Simulation summary

The band of the N-H stretch of NH bonded to Hf and N (one mode per cell) at the reacting site after the step N-HfCl3* + N2H4 → N-HfCl2(NHNH2)* + HCl (earlier: HfCl4 binds at N-H and loses Cl as HCl) on (0001) surface of β-Si3N4 bearing 6.0 NH2 and 6.0 NH per square nanometer (lateral cell size 1.5 nm²) was studied in r²SCAN+rVV10 (remark: such values missed their lab check in r2SCAN+rVV10; the product may have lower forms), where its vibrational frequency in the harmonic approximation equals 3465 cm-1, its band position with Morse anharmonic correction equals 3297 cm-1 and its harmonic vibrational frequency upon H-to-D isotopic substitution equals 2538 cm-1.
An O atom (bonded to 2 In, 1 Ga and 1 Zn; to 1 In, 1 Ga and 1 Zn without the defect; 3.60 Å from the defect) at an O vacancy with one H 2.3 Å away (charge +1; as H on metal; the missing O was bonded to 1 In, 1 Ga and 2 Zn; the metals nearest to the vacant site are Ga at 2.0 Å, Zn at 2.2 Å, Zn at 2.4 Å, In at 3.0 Å and Ga at 3.1 Å) in a-InGaZnO4 was studied in LAK on r²SCAN geometries (remark: such values missed their lab check; a learned potential made the glass; the sign means little, as η is near 1), where its ¹⁷O QCC (C_Q) equals -2.42 MHz.
The recoil ejection of AlF from the surface of initially clean Al(111) surface with F at a coverage of 14.5 × 10¹⁴ cm⁻² (8.315 eV outward normal kick, whole AlF moiety, anchored by 1 Al-Al and 4 Al-F back-bonds, Al 1.46 Å below the highest atom, 0.83 nm² cell, 0 K, 1 trajectory) was studied in r²SCAN molecular dynamics, where its polar ejection angle θ of AlF2 at the moment of escape equals 61 deg, its in-plane centre-of-mass kinetic energy of the AlF2 group as it comes free equals 0.81 eV, its internal (rotational + vibrational) kinetic energy of the ejected AlF2 as it comes clear equals 0.13 eV, its slab kinetic energy as AlF2 clears the surface equals 1.29 eV and its max. displacement in the slab as the AlF2 group gets clear equals 2.15 Å.
Within r²SCAN, the defect pair of platinum and off-center nitrogen, each replacing one nickel atom, in nickel monosilicide (space group Pnma, #62) (MnP structure, supercell of 96 lattice sites, interatomic distance 3.45 Å, site-to-site distance 3.34 Å, 1 shared host neighbour(s), N bonded to 3 Si and 1 Ni) is found to have a change in relaxation volume upon pair formation of -0.1 Å³, a largest displacement among the host lattice atoms of 0.48 Å, a Pt Bader charge of -1.66 e, a minimum Pt-Si distance of 2.38 Å, a displacement of Pt from the ideal lattice site of 0.08 Å and a N Bader charge of -2.19 e.
the aqueous cleavage of the Si-O bond of Si(OH)2F-OSiH3 (a cluster model of SiO2) by water (2 further explicit waters, in pure water, associative path) was studied in ωB97M-V/C-PCM//B3LYP-D4 (remark: this method missed its lab check), where its Gibbs free energy change from the separated reactants to the product complex at 25 °C equals 26.6 kJ/mol.
An O atom (bonded to 2 Al at 1.77 to 1.87 Å and 1 In at 2.16 Å; 2.4 Å from the defect's centre; 0.6 Å into the amorphous Al2O3 from the interface) at an O vacancy (charge 0; 0.4 Å into the amorphous Al2O3 from the interface) in a stack of amorphous In3GaZn2O8 capped with amorphous Al2O3 was studied in HSE06 (remark: one small model of the interface), where its O IAO charge (ground state) equals -0.94 e.
The 24 Ga atoms in a-InGaZnO (In:Ga:Zn = 3:2:1) (no defects, quench #3) was studied in r²SCAN (remark: not checked against measurements; a learned potential made the glass), where its average initial-state chemical shift in Ga 1s binding energy for the 14 sites that are 4-fold coordinated by oxygen, referenced to the mean over all gallium sites equals 0.06 eV and its average initial-state chemical shift in Ga 1s binding energy for the 10 sites that are 5-fold coordinated by oxygen, referenced to the mean over all gallium sites equals -0.08 eV.
A scandium dopant on a titanium site (Sc_{Ti}) in titanium diboride (space group P6/mmm, #191) (chemical-potential range limited by precipitation of the pure elements or by vacancies forming spontaneously, without other compounds as competing phases) was studied in optB86b-vdW on r²SCAN geometries (remark: not checked against measurements; may not be converged with the cell's size), where its Sc impurity formation energy in the Ti-rich limit, referenced to bulk Sc equals 0.53 eV and its Sc impurity formation energy in the B-rich limit, referenced to bulk Sc equals -2.76 eV.
the reaction AlH3(N(CH3)3)* → AlH2(N(CH3)3)* + H* on Al/Rh-terminated RhAl(110) precovered with 3.0 CH2CHCH2 per nm² (1.01 nm² cell) was studied in RPBE//rev-vdW-DF2, where its activation energy (E_a) relative to the adsorbed reactant state equals 0.32 eV, its transition-state energy relative to the gas-phase reactant equals -0.68 eV and its ΔE_a,app (covered − clean), with gas-phase reference states equals 1.49 eV.
The reaction Si-C + HBr → Si-Br + H-C of one molecule with one Si-C bond in CH2-bridged OSG (SiCOH) with CH2 at 25% of the bridging sites (modeled as Si32C16O48H32) (scission of one 1.87 Å bond chosen for its low-lying transition state, with 2 O and 2 C around the attacked silicon and 2 H and 2 Si around the leaving carbon, whose other bonds lie 109°, 110° and 111° from it) was studied in r²SCAN+rVV10 (remark: barely checked against measurements; the glass is a bond-switching model; probably about 0.2 eV too low, to judge by coupled cluster on molecules; the highest of 2 saddles), where its energy of the transition state with respect to the separated reactants (free molecule and glass) equals 0.88 eV and its E_act with respect to the molecule's most favorable state next to the bond equals 1.39 eV.
Within r²SCAN+rVV10 on r²SCAN geometries, an extra Co atom in amorphous SiO2 of low density (charge +1, Fermi level at mid-gap, mean over cells' lowest sites) (remark: not checked against measurements; the glass is a bond-switching model) is found to have an E_sol (ref. bulk Co) of 2.61 eV and a solution energy referenced to the isolated Co atom of -2.28 eV.
Within optB88-vdW//rev-vdW-DF2, the reaction SiH(CH3)3* → Si(CH3)3* + H* on Mo(110) precovered with 2.9 (CH3)3CN per nm² (1.75 nm² cell) (remark: the same calculation in rev-vdW-DF2 missed its lab check on clean surfaces' barriers; the saddle is mainly another motion than the bond's breaking) is found to have an activation energy (E_a) relative to the adsorbed reactant state of 0.64 eV.
Within HSE06, the fluorine-fluorine pair (F_{O}–F_{O}) in rutile titanium(IV) oxide (space group P42/mnm, #136) (charge 0, spin 1, about C2 symmetry, nucleus: Ti with 6 O at 2.00 to 2.03 Å, with the most spin, mean of 2 alike) is found to have a N↑ − N↓ in the atom's Voronoi cell of 0.715 electrons, a s-projected spin magnetization within the atom's PAW sphere of 0.007 electrons, a PAW-sphere p spin population of the atom of 0.006 electrons and an integrated d spin density inside the atomic PAW sphere of 0.696 electrons.
An I atom (bonded to Hf, and to Zr of the surface; I-Hf 2.95 Å, I-surface Zr 3.06 Å) of intact adsorbed HfI4 on bare monoclinic ZrO2(-111) (coverage 0.75 per nm²) was studied in HSE06 ΔSCF on r²SCAN+rVV10 geometries (remark: its lab check passed, but had no case like this), where its I 3d5/2 core-level binding energy (CLBE, from the surface's pre-adsorption vacuum level, aligned to one measured peak) equals 624.38 eV.
An O atom (bonded to 2 Al at 1.75 to 1.76 Å and 1 Hf at 2.11 Å; 2.4 Å from the defect's centre; 0.9 Å into the amorphous Al2O3 from the interface) at interstitial H (charge -1; 0.1 Å into the amorphous HfO2 from the interface) in a stack of amorphous Al2O3 capped with amorphous HfO2 was studied in HSE06 ΔSCF (remark: atoms' shifts narrowly missed their lab check; one small model of the interface; includes a wider rearrangement of the stack), where its O 1s binding energy shift relative to the average inside the defect-free amorphous Al2O3 equals 0.14 eV.
CH3CH(CH3)OH(a) → CH3C(CH3)OH(a) + H(a) on the Ru(0001) surface with a preadsorbed oxygen density of 9.8 atoms/nm² (simulation cell of 1.02 nm² in the surface plane) was studied in harmonic transition-state theory on rev-vdW-DF2 (remark: this method missed its lab check on clean surfaces' barriers; the barrier may be too high, as the path starts above the reactants' lowest state; the barrier may be too low, as DFT didn't follow the whole path; may be too fast, as any rise to the separated fragments isn't counted), where its log10 k_fwd (s⁻¹) at 200 °C equals -2.2, its log10 k_fwd (s⁻¹) at 300 °C equals 0.5, its log10 k_fwd (s⁻¹) at 400 °C equals 2.4 and its log10 of the reactive sticking coefficient at 300 °C, neglecting site blocking by the layer equals -5.8.
Nb migration by the vacancy mechanism in ZrB2 (space group P6/mmm) (on Zr's site, paired with a vacancy of Zr) was studied in PBEsol on r²SCAN geometries (remark: not checked against measurements; activation energies built on it missed their lab check), where its barrier to migration parallel to the (001) plane equals 6.89 eV, its upper bound on the migration barrier for three-dimensional diffusion equals 8.55 eV and its highest saddle-point energy for solute jumps, relative to the most stable solute–vacancy pair equals 6.89 eV.
Within harmonic transition-state theory on r²SCAN+rVV10//rev-vdW-DF2, the reaction Rh(MeCp)(chd)* → Rh(cyclo[CH2CHCHCHCHCH])(MeCp)* + H* on Rh(211) precovered with 1.7 (MeCp) per nm² (1.78 nm² cell, chd: 1,3-cyclohexadiene) (remark: the same calculation in rev-vdW-DF2 missed its lab check on clean surfaces' barriers; the layer has a lower arrangement that the search missed; the barrier may be too high, as the path starts above the reactants' lowest state; the saddle has no imaginary mode on a rigid slab; DFT didn't follow the whole path; the slab's lower magnetic state isn't used; may be too fast, as any rise to the separated fragments isn't counted) is found to have a log10 of the reactive sticking coefficient at 300 °C, neglecting site blocking by the layer of 0.0.
An O atom (bonded to 2 In and 2 Ga; 3.54 Å from the defect) at interstitial H (charge +1; as a hydroxyl; nearest metals Zn at 2.4 Å, Zn at 2.5 Å, In at 2.5 Å, Ga at 2.7 Å and In at 2.7 Å) in a-InGaZnO (In:Ga:Zn = 2:1:3) was studied in r²SCAN (remark: such values missed their lab check; a learned potential made the glass; includes a lasting rearrangement of the glass), where its ¹⁷O QCC (C_Q) equals 2.89 MHz and its quadrupolar asymmetry equals 0.56.
Within RPBE on r²SCAN geometries, an additional rhenium atom in the amorphous Ta75Si25 matrix (starting positions at the largest voids, after relaxation, mean over sites) (remark: the same calculation in r2SCAN missed its lab check; a learned potential made the glass; some hops don't start from their lowest state; single hops understate the barrier to diffusion) is found to have a migration barrier of the lowest-energy single hop, relative to its starting site of 0.95 eV and a dissolution energy at the saddle point of the lowest-barrier hop, relative to bulk Re of 1.97 eV.
Within PBEsol + Landauer transport, the (22-45) boundary between twin-related grains of WC-type TaN (remark: the same calculation in r2SCAN missed its lab check on pure metals' clean boundaries; a lower structure may exist; sensitive to the cell, as the crystal has few channels; its magnetic state is unsure) is found to have a spin-up specific resistance of 120 fΩ m² and a spin-down specific resistance of 120 fΩ m².
The silicon-silicon pair (Si_{Al}–Si_{Al}) in θ-aluminium oxide (charge +1, spin 1/2, on the Al site with 4 O at a mean 1.77 Å and the Al site with 4 O at a mean 1.77 Å, about Cs symmetry, nucleus: Al with 6 O at 1.86 to 2.00 Å, 3.31 Å from the atom with the most spin) was studied in HSE06 (remark: this charge is never the stable one; the isotropic part lacks core polarization), where its smallest-magnitude principal value of the ²⁷Al hyperfine tensor equals 68.3 MHz, its aluminum-27 A-tensor principal value ranked second by magnitude equals 68.3 MHz and its largest-magnitude principal value of the ²⁷Al hyperfine tensor equals 80.6 MHz.
Within PBEsol, the ledge along [011] on the (100)-oriented surface of nickel (space group Fm-3m, #225) (vicinal model: unreconstructed (7 -1 1), single-height steps, terrace width = 8.6 Å) (remark: such dipoles came out smaller than the few measured ones) is found to have a step dipole per period along the edge (positive values lower the work function) of 0.072 D.
a Ga vacancy near the Al2O3/As-terminated In0.5Ga0.5As(001) interface (2.4 Å from interface 2 on the In0.5Ga0.5As side, lower As-terminated In0.5Ga0.5As (001) abutting Al2O3, 4×As coordination) was studied in r²SCAN (remark: one site in one model; one charge is only metastable; not converged with the cell's size; the same calculation in HSE06 missed its lab check), where its defect transition level (-2/-3) above E_V of In0.5Ga0.5As equals 0.53 eV.
Within r²SCAN+rVV10, a polar Pca2_1 HfO2(111) slab between the (0001) faces of two ruthenium electrodes shorted together (6 cation planes thick, hcp Ru strained to fit the film, abrupt single-domain model, polarization counted from cubic fluorite, with 1 O removed for each outermost cation at its top interface, at the bottom electrode) (remark: this method missed its lab check; includes any change in the interface's bonding) is found to have a ΔΦ_B for electrons (P away from electrode − P toward electrode) of -0.33 eV and an effective screening length of the metal–ferroelectric interface of -0.046 Å.
The reaction N2H4 → NH2* + NH2* (dissociative adsorption) on adsorbate-free Cu(110) (1.08 nm² slab cell) was studied in r²SCAN+rVV10 (remark: this method missed its lab check on barriers; a structure isn't fully relaxed), where its activation barrier from the adsorbed state equals 0.86 eV, its E_TS relative to separated reactants equals -0.65 eV and its activation energy of the reverse reaction equals 2.65 eV.
The band of the antisymmetric deformation of CH3 bonded to N (12 modes per cell) at the reacting site after the step O-H* + Mo(NMe2)4 → O-Mo(NMe2)3* + HNMe2 on α-cristobalite SiO2(101) with 4.9 single silanols per nm² (1.6 nm² cell) was studied in PBEsol (remark: not checked against measurements; the product may have lower forms; rough, from few k-points), where its I_IR per cell (in-plane, x + y) equals 72 km/mol.
A Zn atom (bonded to 4 O at 1.93 to 2.14 Å) in a-Ga-Zn-O (cation ratio Ga:Zn = 1:1) (no defects, quench #7) was studied in HSE06 on r²SCAN geometries (remark: such values missed their lab check; a learned potential made the glass), where its ⁶⁷Zn NMR quadrupolar coupling parameter C_Q equals 28.2 MHz.
Within r²SCAN, an O atom (bonded to 2 Ga and 1 Zn; 3.02 Å from the defect) at interstitial H (charge -1; as H on metal; nearest metals Ga at 1.6 Å, Zn at 1.7 Å, Zn at 2.8 Å, Ga at 3.1 Å and Zn at 3.4 Å) in a-Ga-Zn-O (cation ratio Ga:Zn = 1:2) (remark: not checked against measurements; a learned potential made the glass; usually not the lowest form at this charge; includes a lasting rearrangement of the glass; without the cell's charged background, about 0.2 eV higher per unit of positive charge; with the core hole its sign may differ) is found to have an initial-state O 1s binding energy relative to the average for oxygen in the defect-free film of 0.21 eV and an O 1s BE shift (initial state only, same atom, defective minus pristine) of -0.19 eV.
Within r²SCAN-D4//ωB97X-D3(BJ), the gas-phase ion-pair formation e⁻ + NbO(OH)(OiPr)2 → NbO(OH)(OiPr)⁻ + OiPr⁺ (rearranged) + e⁻ (remark: not checked against measurements) is found to have a thermodynamic threshold energy at 0 K of 9.56 eV.
Within HSE06 on r²SCAN+rVV10 geometries, the P21/c monoclinic phase of Hf0.75Zr0.25O2 with Gd dopants at 12.5% of cation sites and charge-neutralizing O vacancies at 3.12% of sites (fully relaxed, single Hf21Zr7Gd4O62 SQS) (remark: not checked against measurements) is found to have a ΔE relative to the polar Pca2_1 phase of -37.8 meV per formula unit.
C trapped at a vacancy of O in RuO2 (space group P42/mnm) (C next to 3 Ru) was studied in r²SCAN (remark: run without spin, though r2SCAN would give the crystal moments), where its C Bader charge equals -0.47 e and its volume of the C atom's Bader basin equals 10.1 Å³.